Simulation summary

orthorhombic In4NiYb in Cmcm, #63; DFT (r2SCAN); interband ε2 (0.5 eV): 101; interband ε2 (0.75 eV): 53; interband ε2 (1 eV): 40; interband ε2 (1.25 eV): 38; interband ε2 (1.5 eV): 32; interband ε2 (2 eV): 25
Ba2PdPt3Al4 in P-4m2; DFT (r2SCAN); interband ε2 (0.5 eV): 72; interband ε2 (0.75 eV): 41; interband ε2 (1 eV): 37; interband ε2 (1.25 eV): 29; interband ε2 (1.5 eV): 21; interband ε2 (2 eV): 12